| compound | system | method | remark | energy barrier with respect to the adsorbed state [eV] | ΔETS (vs. separated reactants) [eV] |
|---|---|---|---|---|---|
| methylated a-SiO₂ (SiOCH model) with 2.8 Si-CH₃ and 1.4 OH per nm² | reaction O-H* + Si2H6 → O-SiH3* + SiH4, 1.45 nm² supercell | optB88-vdW//r2SCAN+rVV10 | r2SCAN+rVV10 missed its lab check on barriers; one patch of a glass that a learned potential made; the slab may have a lower form | 1.92 | 1.31 |